Calculated properties

| compound | symmetry | functional | electronic DOS in a window of about ±0.2 eV centered on the Fermi energy [states/eV per atom] | VRH shear modulus G [GPa] | isotropic Young's modulus in the Voigt–Reuss–Hill (VRH) scheme [GPa] | elastic stiffness constant C$_{11}$ [GPa] | elastic stiffness constant C$_{12}$ [GPa] | elastic stiffness constant C$_{13}$ [GPa] |
|---|---|---|---|---|---|---|---|---|
| Lu$_2$CAt$_2$ | P-3m1 | rVV10 | 0.098 | 21.23 | 54.36 | 113.6 | 34.32 | 12.31 |